[r²SCAN] In₈Ge₃ (C2/m): theoretical E_gap = 0.0 eV
[HSE] CsPo (Pbam), biaxially strained by +3% in the (001) plane, cell otherwise fixed: theoretical E_gap = 1.3 eV
[LDA] IrRh₂CoAl₄ (R-3m): theoretical E_gap = 0.0 eV
[HLE16] CCl₂F₃I (Cmce), ε_[001] = +2.4%, uniaxial: theoretical E_gap = 2.2 eV